C$_{5}$H$_{8}$N$_{4}$OS (space group No. 14) was studied in r2SCAN+rVV10, where its energy above hull equals 186 meV/atom, its cohesive energy equals 4.51 eV/atom and its density equals 1.56 g/cm³.
LaCuSn (space group No. 216) was studied in r2SCAN, where its interband ε2 (0.5 eV) equals 15, its interband ε2 (0.75 eV) equals 21, its interband ε2 (1 eV) equals 22, its interband ε2 (1.25 eV) equals 22, its interband ε2 (1.5 eV) equals 20 and its interband ε2 (2 eV) equals 17.
Sc$_{6}$BiP$_{2}$Te$_{3}$ (space group No. 12) was studied in r2SCAN, where its field gradient Vzz (Bi) equals 8.39 ×10²¹ V/m², its field gradient's asymmetry (Bi) equals 0.11, its quadrupole coupling size (Bi) equals 85.6 MHz, its highest NQR line (Bi) equals 14.3 MHz, its field gradient Vzz (P) equals -0.89 ×10²¹ V/m² and its field gradient's asymmetry (P) equals 0.11.
Mg$_{5}$NiCu$_{4}$ (space group No. 123) was studied in r2SCAN, where its states at the Fermi level equals 0.35 per eV per atom.
Within r2SCAN+rVV10 shifted to the HSE06 gap, C$_{18}$H$_{14}$BrN$_{3}$O$_{2}$S (space group No. 2) is found to have a refractive index at long wavelengths of 1.90, an electronic permittivity of 3.60, a refractive index at 589 nm of 2.02, a birefringence at long wavelengths of 0.669, a birefringence at 589 nm of 0.886 and an onset of direct absorption at 1 per μm of 3.16 eV.
RbZn3(CO3)4 (space group R32) was studied in r2SCAN, where its magnetisation equals 0.053 T and its spin polarisation at Fermi level equals -99 %.
Na$_{2}$GaBS$_{4}$ (space group No. 82) was studied in r2SCAN shifted to the HSE06 gap, where its refractive index at long wavelengths equals 2.17, its electronic permittivity equals 4.71, its refractive index at 589 nm equals 2.25, its birefringence at long wavelengths equals 0.061, its birefringence at 589 nm equals 0.061 and its Abbe number equals 20.
Within r2SCAN, CaZn$_{3}$Al (space group No. 107) is found to have a calculated band gap of 0.0 eV.
Within r2SCAN+rVV10, ZnAu$_{2}$SnTe$_{4}$ (space group No. 121) is found to have a nearest neighbours (Zn–Te) of 2.66 Å, a nearest neighbours (Au–Te) of 2.71 Å and a nearest neighbours (Sn–Te) of 2.82 Å.
La$_{4}$CuGe$_{8}$ (space group No. 25) was studied in r2SCAN, where its nearest neighbours (Cu–Ge) equals 2.43 Å, its nearest neighbours (Ge–Ge) equals 2.51 Å and its nearest neighbours (La–Ge) equals 3.13 Å.
KLiNpSe$_{3}$ (space group No. 11) was studied in HSE06, where its calculated least direct gap equals 2.27 eV.
Within r2SCAN shifted to the HSE06 gap, LiRuF$_{5}$ (space group No. 15) is found to have a refractive index at long wavelengths of 1.69, an electronic permittivity of 2.84, a refractive index at 589 nm of 1.74, a birefringence at long wavelengths of 0.117, a birefringence at 589 nm of 0.186 and an onset of direct absorption at 1 per μm of 2.76 eV.